Calculated properties

At the r2SCAN meta-GGA level, Sc2GaO4 (C2/m) shows a density of 4.41 g/cm³, an energy above competing phases of 135 meV/atom and a cohesive energy of 6.31 eV/atom.
At the r2SCAN meta-GGA level, Ba2LaGaS5 (barium lanthanum gallium sulfide) (Pnma) shows a density of 4.36 g/cm³ and a cohesive energy of 4.87 eV/atom.
At the r2SCAN meta-GGA level, CaMn3Pt2 (P6/mmm) shows a density of 8.82 g/cm³, a cohesive energy of 4.44 eV/atom and a states at Fermi level of 0.264 per eV per atom.
At the r2SCAN+rVV10 level, FeP3N6 (Pna21) shows a density of 3.50 g/cm³, an energy above competing phases of -17 meV/atom and a cohesive energy of 4.86 eV/atom.
According to r2SCAN+rVV10, KYP2O7 (P21/c) has a density of 3.00 g/cm³, an energy above competing phases of 26 meV/atom and a cohesive energy of 5.87 eV/atom.
At the r2SCAN meta-GGA level, Ba2MoN2 (P63/m) shows a density of 5.71 g/cm³, an energy above competing phases of 131 meV/atom, a cohesive energy of 4.59 eV/atom and a states at Fermi level of 0.39 per eV per atom.
According to r2SCAN+U, FeF3 (iron fluoride) (C2) has a density of 3.52 g/cm³ and an energy above competing phases of 71 meV/atom. In experiments on FeF3 (R-3c), the density is 3.52 g/cm³ (293 K).
At the DFT (PBEsol) level, Sr2NiGa5Si (strontium nickel gallium silicide) (Cmcm) shows a density of 5.77 g/cm³ and a states at Fermi level of 0.40 per eV per atom.
At the r2SCAN+rVV10 level, BiInWSe5 (bismuth indium tungsten selenide) (P-1) shows a density of 7.46 g/cm³, an energy above competing phases of 55 meV/atom and a cohesive energy of 3.91 eV/atom.
According to r2SCAN meta-GGA, SrMo2Tc2O8 (strontium molybdenum technetium oxide) (P1) (spin-unpolarized) has a density of 5.69 g/cm³ and a cohesive energy of 5.80 eV/atom.
At the r2SCAN+rVV10 level, Sr3B14F6 (Cmcm) shows a density of 3.51 g/cm³, an energy above competing phases of 161 meV/atom and a cohesive energy of 5.84 eV/atom.
At the r2SCAN meta-GGA level, YMo2N5 (yttrium molybdenum nitride) (P4212) shows a density of 4.50 g/cm³, an energy above competing phases of 119 meV/atom and a cohesive energy of 5.66 eV/atom.